compound  system  theory  remark  result
reaction Ru(C6H6)(chd)* + O* → Ru(C6H6)* + cyclo[CH(O)CH2CH2CHCHCH]* on Ru(0001) precovered with 7.5 O per nm²  1.59 nm² cell, chd: 1,3-cyclohexadiene  harmonic transition-state theory on optB88-vdW//rev-vdW-DF2  the same calculation in rev-vdW-DF2 missed its lab check on clean surfaces' barriers; only an estimate, as no saddle converged; may be too fast, as any rise to the separated fragments isn't counted  log10(kf/s⁻¹) at 200 °C, per site at unit coverages -34.3; log10(kf/s⁻¹) at 300 °C, per site at unit coverages -26.2; log10(kf/s⁻¹) at 400 °C, per site at unit coverages -20.5
SiHCl(ads) → SiCl(ads) + H(ads) on the Mo(110) surface  -  harmonic transition-state theory on optB88-vdW//rev-vdW-DF2  the same calculation in rev-vdW-DF2 missed its lab check on barriers  log10 k_fwd (s⁻¹) at 200 °C 11.9; log10 k_fwd (s⁻¹) at 300 °C 12.1; log10 k_fwd (s⁻¹) at 400 °C 12.2; base-10 logarithm of the per-site reverse rate constant in s⁻¹ at 300 °C and unit coverages 8.2
Ru(CH2C(CH)CH2)* → Ru* + CH2C(CH)CH2* on the Al-terminated RuAl(100) surface  -  harmonic transition-state theory on r²SCAN+rVV10//rev-vdW-DF2  the same calculation in rev-vdW-DF2 missed its lab check on barriers  log10 k_fwd (s⁻¹) at 200 °C 2.7; log10 k_fwd (s⁻¹) at 300 °C 4.5; log10 k_fwd (s⁻¹) at 400 °C 5.7; base-10 logarithm of the per-site reverse rate constant in s⁻¹ at 300 °C and unit coverages 6.6
the reaction CH2C(O)CHC(CH)O* + O* → CH2C(O)CHC(C)O* + OH* on Rh(211)  -  harmonic transition-state theory on r²SCAN+rVV10//rev-vdW-DF2  the same calculation in rev-vdW-DF2 missed its lab check on barriers; the slab's lower magnetic state isn't used  log10(kf/s⁻¹) at 200 °C, per site at unit coverages -1.5; log10(kf/s⁻¹) at 300 °C, per site at unit coverages 1.1; log10(kf/s⁻¹) at 400 °C, per site at unit coverages 2.9; base-10 logarithm of the per-site reverse rate constant in s⁻¹ at 300 °C and unit coverages -3.1